Computed values

crystal & case & theory & remark & Bader charge of the attacked Si [e] & Bader charge of the leaving N [e] \\
\hline
amorphous Si2N2O & reaction Si-N + H2S → Si-SH + H-N of one molecule with one Si-N bond, at one 1.69 Å bond picked as typical, with the attacked Si bonded to 3 N and 1 O, and the leaving N to 3 Si at angles of 121° and 139° to the bond, before the molecule comes & r²SCAN+rVV10 & a learned potential made the glass & 3.09 & -2.33 \\